P3̄m1 PtSe₂(0001)/Fm3̄m CaF₂(111) interface by r²SCAN+rVV10 (remark: this method failed a lab check: work of separation) => W_sep 0.373 J/m^2
C2/m Ni3Sn4(100) on Fm-3m Cu(111), fit 4 by r²SCAN+rVV10 => W_sep 2.63 J/m^2, shortest distance across the interface 2.28 angstrom, junction contact potential -0.737 eV
P3̄m1 Ge₂Sb₂Te₅(0001)/C2/c SrSiO₃(101̄) interface by r²SCAN+rVV10 => W_sep 0.315 J/m^2, shortest distance across the interface 3.03 angstrom, interfacial dipole energy 0.106 eV
C₃La₂N₆ [C2/m] by G0W0 with spin-orbit coupling => calculated energy gap 4.57 eV
P2₁2₁2₁ BaSiO₃(001)/Cmc2₁ Al₄CO₄(010) interface by r²SCAN+rVV10 => W_sep 0.813 J/m^2, shortest distance across the interface 1.89 angstrom, interfacial dipole energy -2.69 eV
P4₂/mnm MoO₂(101)/Imma NiFe₂O₄(011) [spinel (111)] interface by r²SCAN+rVV10 with HSE06 band edges (remark: this method failed a lab check: a barrier's change between two metals on one substrate) => n-type SBH 0.816 eV, p-type SBH 1.70 eV
Ti₅Si₃ in contact with Si(001) by r2SCAN => energy per unit interface area 1.03 J/m^2
Sb in contact with ZnS(110) by r2SCAN => energy per unit interface area 0.649 J/m^2
GeI2 on In2Se3-up by HSE06 with r²SCAN's spin-orbit shift => calculated bandgap of the bottom layer 1.50 eV, calculated bandgap of the top layer 2.66 eV
I4/mmm In(001) on Fd-3m YPt2(100), fit 2 by r²SCAN+rVV10 => W_sep 2.65 J/m^2, shortest distance across the interface 2.63 angstrom, junction contact potential 0.114 eV
P4₂/mnm ZnF₂(110)/P6₃mc CdS(101̄0) interface by r²SCAN+rVV10 => W_sep 0.871 J/m^2, shortest distance across the interface 2.25 angstrom, interfacial dipole energy 0.982 eV
F4̄3m LiZnP(110)/I4̄2d ZnSnP₂(110) interface by r²SCAN+rVV10 => W_sep 1.64 J/m^2, shortest distance across the interface 2.38 angstrom, interfacial dipole energy -0.851 eV
P63/mmc Hf(0001) on P63/mmc Pt2B(0001) by r²SCAN+rVV10 => W_sep 5.15 J/m^2, shortest distance across the interface 2.59 angstrom, junction contact potential -1.00 eV
Fm3̄m NiSi₂(111)/Fd3̄m C(100) interface, fit 4 by r²SCAN+rVV10 => shortest distance across the interface 1.85 angstrom
Fm-3m Pd(100) on Fm-3m CaF2(111) by r²SCAN+rVV10 (remark: this method failed a lab check: work of separation) => W_sep 0.585 J/m^2
chalcopyrite As₂CdSi by HSE06 with spin-orbit coupling where it matters, at 300 K => HSE06 hole DOS mass 0.29 m_0
F4̄3m ZnTe(100)/I4̄2m Cu₂HgSiTe₄(001) heterostructure by r²SCAN+rVV10 with HSE06 band edges => valence band offset (film relative to the substrate) 0.245 eV, conduction band offset (film relative to the substrate) 1.59 eV
P4mm BaTiO3(100) on P-4m2 HgCdTe2(001) [zincblende (100)] by r²SCAN+rVV10 => W_sep 0.404 J/m^2, shortest distance across the interface 2.51 angstrom, interfacial dipole energy -0.169 eV
I4₁/amd Sn(110)/R3̄m MoB₂(101̄4) interface by r²SCAN+rVV10 => W_sep 2.01 J/m^2, shortest distance across the interface 2.38 angstrom, junction contact potential -0.285 eV
AlCHf₃(001) surface [Cmcm] by r2SCAN => surface energy γ 2.14 J/m^2
Si₁₋ₓGeₓ (x = 0.90625)/Si₁₋ₓGeₓ (x = 0.65625), pseudomorphic on Si(001) by HSE06+SOC => conduction band offset (second layer relative to the first layer) -0.105 eV, valence band offset (first layer relative to the second layer) 0.261 eV, calculated bandgap of the first layer 0.513 eV, calculated bandgap of the second layer 0.668 eV
Pm3̄m VTc(110)/I4̄2d AgGaSe₂(101) interface, fit 2 by r²SCAN+rVV10 with HSE06 band edges (remark: this method failed a lab check: a barrier's change between two metals on one substrate) => n-type SBH 0.383 eV, p-type SBH 1.01 eV
Fm-3m Al(100) on C2/c Pd5B2(100), fit 3 by r²SCAN+rVV10 => W_sep 3.76 J/m^2, shortest distance across the interface 2.39 angstrom
Fm-3m Cu(100) on Immm Rb2PtS2(001) by r²SCAN+rVV10 with HSE06 band edges (remark: this method failed a lab check: a barrier's change between two metals on one substrate) => n-type SBH 1.91 eV, p-type SBH 0.495 eV
Sc₃Si₅ in contact with Si(110) by r²SCAN with HSE06 band edges => n-type SBH 0.728 eV, p-type SBH 0.391 eV
P6₃/mmc CrSb(101̄1)/P4₂/mmc PtS(100) interface by r²SCAN+rVV10 (remark: this method failed a lab check: work of separation) => W_sep 2.41 J/m^2
Fm-3m K2SiF6(111) on P63/mmc MoTe2(0001) by r²SCAN+rVV10 with HSE06 band edges => valence band offset (film relative to the substrate) -4.60 eV, conduction band offset (film relative to the substrate) 4.40 eV
Cu₂HfIn [Fm3̄m], partner: Zn(0001), face: (1 1 0) by r2SCAN => work of adhesion W_ad on Zn(0001) (r2SCAN) 1.56 J/m^2, W_ad/W_coh with Zn(0001) (r2SCAN) 2.004, specific interfacial energy in contact with zinc (0001) using the r2SCAN functional 0.40 J/m^2
Ba0.5Ca0.5ZrO3/La0.5Bi0.5In0.5Y0.5O3 on Ba0.5Ca0.5ZrO3(001) by a dielectric-dependent hybrid+SOC => valence band offset (first layer relative to the second layer) -1.17 eV, calculated bandgap of the first layer 5.56 eV, calculated bandgap of the second layer 4.20 eV
Zn0.6875Mg0.3125S0.5625Te0.4375/Cd0.4375Mg0.5625Se on InP(110) by HSE06+SOC => conduction band offset (second layer relative to the first layer) -0.252 eV, valence band offset (first layer relative to the second layer) 0.634 eV, calculated bandgap of the first layer 2.08 eV, calculated bandgap of the second layer 2.46 eV
Pa3̄ PtAs₂(110)/P6₃/mmc WSe₂(0001) heterostructure by r²SCAN+rVV10 with HSE06 band edges => conduction band offset (film relative to the substrate) -0.676 eV
R-3m KNdS2(0001) on R-3m CaCN2(01-12) by r²SCAN+rVV10 => W_sep 0.212 J/m^2, shortest distance across the interface 2.91 angstrom, interfacial dipole energy -0.671 eV